[r2SCAN+rVV10] InF3(01-12), ligand transfer F* + AlCl(CH3)2 → CH3* + AlFCl(CH3), which hands CH3 to a top In atom (originally bonded to 6 F), 1.17 nm² cell: C-In distance at the transition state (a bond that the reaction forms) = 2.21 Å, Al-F distance at the transition state (a bond that the reaction forms) = 2.29 Å, Al-C distance at the transition state (a bond that the reaction breaks) = 2.24 Å, F-In distance at the transition state (a bond that the reaction breaks, shorter of two) = 2.15 Å, F-In distance at the transition state (a bond that the reaction breaks, longer of two) = 2.30 Å, lower bound on the transition state's imaginary frequency = 119 cm-1